1. clean tungsten (110) surface, reaction Mo(CO)6 → Mo(CO)5* + CO* at a full inhibitor layer of trichloro(propyl)silane (bound by Si(nPr)Cl3 → SiC3H7* + 3 Cl*; 1.3 per nm²), 1.48 nm² of surface per supercell: r2SCAN+rVV10 (remark: an unconfirmed saddle; the inhibitors move aside, over an unknown barrier) Bader net atomic charge of the reacting W at the saddle point 0.39 e, Bader net atomic charge of the reacting Mo at the saddle point 1.40 e, Bader net atomic charge of the reacting C at the saddle point 0.30 e